Calculated properties

At the r²SCAN+rVV10 level, 63SiO₂·37ZnO glass (remark: a learned potential made the glass) shows a harmonic heat capacity (100 K) of 0.260 J/(g K), a harmonic heat capacity (150 K) of 0.383 J/(g K), a harmonic heat capacity (200 K) of 0.481 J/(g K), a harmonic heat capacity (250 K) of 0.562 J/(g K), a harmonic heat capacity (300 K) of 0.627 J/(g K) and a harmonic heat capacity (400 K) of 0.725 J/(g K).
According to r²SCAN+rVV10, Si₂₁Te₇₉ glass (remark: a learned potential made the glass) has a harmonic heat capacity (500 K) of 0.229 J/(g K) and a harmonic heat capacity (600 K) of 0.230 J/(g K).
At the r²SCAN+rVV10 level, Si₀.₆₅Mg₀.₃₅O₀.₅₆₇N₀.₇₂₂ glass (remark: a learned potential made the glass) shows a harmonic heat capacity (500 K) of 0.998 J/(g K) and a harmonic heat capacity (600 K) of 1.06 J/(g K).
According to r²SCAN+rVV10, Ge₁₅Te₄₆Se₃₉ glass (remark: a learned potential made the glass) has a harmonic heat capacity (100 K) of 0.189 J/(g K), a harmonic heat capacity (150 K) of 0.216 J/(g K), a harmonic heat capacity (200 K) of 0.228 J/(g K), a harmonic heat capacity (250 K) of 0.235 J/(g K), a harmonic heat capacity (300 K) of 0.239 J/(g K) and a harmonic heat capacity (400 K) of 0.243 J/(g K).
At the r²SCAN+rVV10 level, Al₀.₅₅Si₀.₃La₀.₁₅O₁.₀₈₁N₀.₃₈ glass (remark: a learned potential made the glass) shows a harmonic heat capacity (500 K) of 0.758 J/(g K) and a harmonic heat capacity (600 K) of 0.800 J/(g K).
According to r²SCAN+rVV10, Ge₁₂Sb₄₈Te₄₀ glass (remark: a learned potential made the glass) has a harmonic heat capacity (500 K) of 0.209 J/(g K) and a harmonic heat capacity (600 K) of 0.210 J/(g K).
At the r²SCAN+rVV10 level, 85.7SiO₂·14.3La₂O₃ glass (remark: a learned potential made the glass) shows a harmonic heat capacity (500 K) of 0.681 J/(g K) and a harmonic heat capacity (600 K) of 0.719 J/(g K).
At the r²SCAN+rVV10 level, Si₀.₄₉Y₀.₃Al₀.₂₁O₁.₃₁₃N₀.₂₈₈ glass (remark: a learned potential made the glass) shows a harmonic heat capacity (100 K) of 0.213 J/(g K), a harmonic heat capacity (150 K) of 0.337 J/(g K), a harmonic heat capacity (200 K) of 0.441 J/(g K), a harmonic heat capacity (250 K) of 0.525 J/(g K), a harmonic heat capacity (300 K) of 0.594 J/(g K) and a harmonic heat capacity (400 K) of 0.692 J/(g K).
At the r²SCAN+rVV10 level, 47.1Al₂O₃·52.9ZnO glass (remark: a learned potential made the glass) shows a harmonic heat capacity (100 K) of 0.240 J/(g K), a harmonic heat capacity (150 K) of 0.373 J/(g K), a harmonic heat capacity (200 K) of 0.486 J/(g K), a harmonic heat capacity (250 K) of 0.576 J/(g K), a harmonic heat capacity (300 K) of 0.647 J/(g K) and a harmonic heat capacity (400 K) of 0.743 J/(g K).
At the r²SCAN+rVV10 level, SiO₁.₃₁N₀.₄₆ glass (remark: a learned potential made the glass; the cells have voids) shows a harmonic heat capacity (500 K) of 0.965 J/(g K) and a harmonic heat capacity (600 K) of 1.03 J/(g K).
According to r²SCAN+rVV10, Ge₁₀Si₅S₈₅ glass (remark: a learned potential made the glass) has a harmonic heat capacity (100 K) of 0.343 J/(g K), a harmonic heat capacity (150 K) of 0.449 J/(g K), a harmonic heat capacity (200 K) of 0.521 J/(g K), a harmonic heat capacity (250 K) of 0.568 J/(g K), a harmonic heat capacity (300 K) of 0.600 J/(g K) and a harmonic heat capacity (400 K) of 0.637 J/(g K).
According to r²SCAN+rVV10, Ge₇As₃₁Se₆₂ glass (remark: a learned potential made the glass) has a harmonic heat capacity (100 K) of 0.223 J/(g K), a harmonic heat capacity (150 K) of 0.267 J/(g K), a harmonic heat capacity (200 K) of 0.288 J/(g K), a harmonic heat capacity (250 K) of 0.299 J/(g K), a harmonic heat capacity (300 K) of 0.306 J/(g K) and a harmonic heat capacity (400 K) of 0.313 J/(g K).
At the r²SCAN+rVV10 level, amorphous InGaZnO (atomic ratio In:Ga:Zn:O = 14.3:14.3:14.3:57.1) (remark: a learned potential made the glass) shows a harmonic heat capacity (100 K) of 0.198 J/(g K), a harmonic heat capacity (150 K) of 0.284 J/(g K), a harmonic heat capacity (200 K) of 0.350 J/(g K), a harmonic heat capacity (250 K) of 0.399 J/(g K), a harmonic heat capacity (300 K) of 0.434 J/(g K) and a harmonic heat capacity (400 K) of 0.478 J/(g K).
According to r²SCAN+rVV10, 10.6BaO-42.3Bi₂O₃-47.1SiO₂ glass (mol%) (remark: a learned potential made the glass) has a harmonic heat capacity (100 K) of 0.150 J/(g K), a harmonic heat capacity (150 K) of 0.201 J/(g K), a harmonic heat capacity (200 K) of 0.239 J/(g K), a harmonic heat capacity (250 K) of 0.268 J/(g K), a harmonic heat capacity (300 K) of 0.290 J/(g K) and a harmonic heat capacity (400 K) of 0.321 J/(g K).
According to r²SCAN, Ti₅₈Ca₂₄La₁₂W₆ glass (remark: a learned potential made the glass; the alloy has partly unmixed) has a harmonic heat capacity (500 K) of 0.376 J/(g K) and a harmonic heat capacity (600 K) of 0.378 J/(g K).
At the r²SCAN+rVV10 level, 67HfO₂·26SiO₂·7ZrO₂ glass (remark: a learned potential made the glass) shows a harmonic heat capacity (100 K) of 0.132 J/(g K), a harmonic heat capacity (150 K) of 0.197 J/(g K), a harmonic heat capacity (200 K) of 0.250 J/(g K), a harmonic heat capacity (250 K) of 0.291 J/(g K), a harmonic heat capacity (300 K) of 0.323 J/(g K) and a harmonic heat capacity (400 K) of 0.365 J/(g K).